First-principles data

We ran vdW-DF-cx on ilmenite-type MnTiO$_3$ and found that its magnetic moment per atom is 0.00 μB/atom.
When CsMgN$_3$O$_6$ (No. 146) is calculated with MACE-MPA-0 (machine-learned potential), the compression modulus is 31 GPa.